DFT results

| Compound | Symmetry | Method | Result |
|---|---|---|---|
| Hg11Ga4As4Br16 | C2/m, monoclinic | r2SCAN+rVV10 | mean Bader basin volume (Hg) 30.7 Å³; mean Bader basin volume (Ga) 12.5 Å³; mean Bader basin volume (As) 24.2 Å³; mean Bader basin volume (Br) 38.1 Å³ |
| Zr-Au-Zn compound Zr2AuZn | I4/mmm, tetragonal | r2SCAN meta-GGA | states at Fermi level with spin-orbit coupling 0.70 per eV per atom |
| Sr3FeGe2O9 | P-3m1, trigonal | r2SCAN+U | volume 11.2 Å³ per atom |
| AuTa2Se6 (gold tantalum selenide) | C2/m, monoclinic | r2SCAN+rVV10 | plasma frequency 2.01 eV; rms Fermi velocity 3.43 ×10⁵ m/s; resistivity times mean free path 48.3 ×10⁻¹⁶ Ω m²; lowest plasma frequency 0.68 eV; highest plasma frequency 3.19 eV; resistivity times mean free path along best axis 20.7 ×10⁻¹⁶ Ω m² |
| Sr-Pt-In compound SrPt3In3 | Pmmn, orthorhombic | r2SCAN meta-GGA | elastic constant (C11) 143 GPa; elastic constant (C12) 97.3 GPa; elastic constant (C13) 89.8 GPa; elastic constant (C22) 120 GPa; elastic constant (C23) 79.3 GPa; elastic constant (C33) 140 GPa |
| Tl3UF8 (thallium uranium fluoride) | I4/mmm, tetragonal | r2SCAN+U | energy above hull 4 meV/atom; density 7.24 g/cm³ |
| ZnGaAlSe4 (zinc gallium aluminum selenide) | I-4, tetragonal | r2SCAN meta-GGA | elastic constant (C11) 65.1 GPa; elastic constant (C12) 30.5 GPa; elastic constant (C13) 34.8 GPa; elastic constant (C33) 70.8 GPa; elastic constant (C44) 38.3 GPa; elastic constant (C66) 37.0 GPa |
| Ba-Rh compound BaRh | R-3m, rhombohedral | r2SCAN+rVV10 | plasma frequency 2.50 eV; rms Fermi velocity 2.80 ×10⁵ m/s; resistivity times mean free path 26.3 ×10⁻¹⁶ Ω m²; lowest plasma frequency 1.46 eV; highest plasma frequency 2.88 eV; resistivity times mean free path along best axis 19.0 ×10⁻¹⁶ Ω m² |
| Nb-Fe-Ru compound Nb2Fe3Ru | R-3m, rhombohedral | r2SCAN meta-GGA | field gradient Vzz (Ru) -2.84 ×10²¹ V/m²; field gradient's asymmetry (Ru) 0.00; quadrupole coupling size (Ru) 31.6 MHz; highest NQR line (Ru) 9.48 MHz |
| BaZrNb2O8 | P-3m1 | r2SCAN meta-GGA | hole mass (in the ab plane) 3.2 m_e; hole mass (along c) 3.6 m_e |
| Sc-Ir-Ga compound Sc4IrGa3 | P4/mmm, tetragonal | r2SCAN meta-GGA | states at the Fermi level 0.43 per eV per atom |
| Co3O2F4 | P-1, triclinic | r2SCAN+U | energy above hull 89 meV/atom; density 4.79 g/cm³ |
| Ba-Pd-In compound Ba3Pd7In2 | R-3m, rhombohedral | r2SCAN meta-GGA | colour CIELAB (L*) 77; colour CIELAB (a*) -2; colour CIELAB (b*) 2; colour CIELAB (C*) 3 |
| Ti2CuSb3 (titanium copper antimonide) | P-4m2, tetragonal | r2SCAN meta-GGA | mean Bader charge (Ti) 1.29 e; mean Bader charge (Cu) -0.28 e; mean Bader charge (Sb) -0.77 e |
| CuFeSe4 (copper iron selenide) | P2/m, monoclinic | r2SCAN meta-GGA | bulk modulus 67 GPa |
| NpSnCl6 (neptunium tin chloride) | R-3, rhombohedral | r2SCAN+U | sizes of spin moments (with spin-orbit coupling, Np) 2.74 μB; net spin moment (with spin-orbit coupling) 2.87 μB per formula unit |
| Sc6AsTe3Se2 | C2/m | r2SCAN meta-GGA | colour CIELAB (L*) 57; colour CIELAB (a*) 6; colour CIELAB (b*) 0.00; colour CIELAB (C*) 6 |
| Mg-Pd-In compound Mg2Pd5In | Pbam, orthorhombic | r2SCAN meta-GGA | formation energy -0.66 eV per atom |
| Ti-Ni-Pd compound Ti2NiPd6 | Fmmm, orthorhombic | r2SCAN meta-GGA | elastic constant (C11) 235 GPa; elastic constant (C12) 163 GPa; elastic constant (C13) 145 GPa; elastic constant (C22) 230 GPa; elastic constant (C23) 142 GPa; elastic constant (C33) 241 GPa |
| Sc2Ni6C (scandium nickel carbide) | Fm-3m, cubic | r2SCAN meta-GGA | states at the Fermi level per eV per atom of its element (Sc 3d) 0.17; states at the Fermi level per eV per atom of its element (Ni 3d) 0.77; states at the Fermi level per eV per atom of its element (C 2p) 0.62 |
| CaLaIrCu | Amm2 | r2SCAN meta-GGA | electrons per atom (filled shells, La 5d) 2.4; band centre from the Fermi level (filled shells, La 5d) -2.45 eV; electrons per atom (filled shells, La 4f) 0.2; band centre from the Fermi level (filled shells, La 4f) -2.09 eV; electrons per atom (filled shells, Ir 5d) 8.3; band centre from the Fermi level (filled shells, Ir 5d) -2.39 eV |
| KLiRhF6 | P312 | r2SCAN meta-GGA | electron density of states mass 6.5 m_e; effective density of conduction states at 300 K 4.1e+20 per cm³; distance to the next conduction band of its spin 2.59 eV; distance to the conduction bottom of the other spin 2.39 eV; hole mass 21 m_e; hole density of states mass 13 m_e |
| KInGe2O6 | C2/c, monoclinic | r2SCAN meta-GGA | mean Bader charge (K) 0.85 e; mean Bader charge (In) 2.04 e; mean Bader charge (Ge) 2.49 e; mean Bader charge (O) -1.31 e |
| Ti4SnO10 | P-1 | r2SCAN shifted to the HSE06 gap | refractive index at long wavelengths 2.32; electronic permittivity 5.38; refractive index at 589 nm 2.41; birefringence at long wavelengths 0.185; birefringence at 589 nm 0.199; Abbe number 19 |
| Ba-Pd-Ag compound Ba6PdAg5 | Cmmm, orthorhombic | r2SCAN meta-GGA | field gradient Vzz (Pd) -0.33 ×10²¹ V/m²; field gradient's asymmetry (Pd) 0.37; quadrupole coupling size (Pd) 5.32 MHz; highest NQR line (Pd) 1.56 MHz |
| Ba2MgSnTe5 (barium magnesium tin telluride) | Cmc21, orthorhombic | r2SCAN meta-GGA | r2SCAN gap without the coupling 0.10 eV |
| Ca2NiAu | Amm2 | r2SCAN meta-GGA | unscreened plasma energy of free electrons 3.95 eV; least unscreened plasma energy over polarisations 2.88 eV; lowest plasmon 7.52 eV; plasmonic quality −ε1/ε2 at 633 nm 0.25; sunlight absorbed by an opaque piece 42 %; daylight through a 10 nm film 32 % |
| RaGd2PtO5 (radium gadolinium platinum oxide) | P4/mbm, tetragonal | r2SCAN meta-GGA | electron effective mass 2.10 electron masses |
| Co6Ge2B | Amm2 | r2SCAN meta-GGA | states at the Fermi level 0.58 per eV per atom |
| FeRuAl2 | P2/m | r2SCAN meta-GGA | magnetic moment 0.00 μB per atom |
| Hf-Cr-Ru compound Hf6CrRu5 | Immm, orthorhombic | r2SCAN meta-GGA | nearest neighbours (Hf–Ru) 2.79 Å; nearest neighbours (Hf–Cr) 2.81 Å |
| Y-Sc-Rh compound Y2ScRh3 | P4/mmm, tetragonal | r2SCAN meta-GGA | mean Bader charge (Y) 1.60 e; mean Bader charge (Sc) 1.59 e; mean Bader charge (Rh) -1.59 e |